Computed values

hybrid DFT (HSE06) predicts that HfSe (space group No. 62) has a calculated band gap of 0.00 eV.

hybrid DFT (HSE06) predicts that GaCm<sub>3</sub>Br<sub>3</sub> (space group No. 221) has a calculated band gap of 0.00 eV.